Calculated properties

Calculations on YNiC [P4_2/mmc] with PBEsol, quasi-harmonic to first order yield a thermal expansion along a at 300 K by PBEsol of 4.0 10⁻⁶/K, a thermal expansion along b at 300 K by PBEsol of 4.0 10⁻⁶/K and a thermal expansion along c at 300 K by PBEsol of 10.3 10⁻⁶/K.